Simulation summary

We ran r2SCAN+D3(BJ) on CaZn3O4 in Amm2 (remark: doubtful: it includes the strain energy of another functional's geometry) and found that its heat of formation is -1.9 eV per atom.
When Ta3Ti2 in I4/mmm is calculated with LDA, the density of electronic states g(E) within roughly 0.2 eV on either side of the Fermi level is 1.948 states/eV per atom.
We ran HSE06 on Rh2AgIn3 in P4/mmm and found that its density of electronic states g(E) within roughly 0.2 eV on either side of the Fermi level is 0.311 states/eV per atom.
We ran r²SCAN on Ti4O5 in I4/m and found that its density of electronic states g(E) within roughly 0.2 eV on either side of the Fermi level is 0.440 states/eV per atom.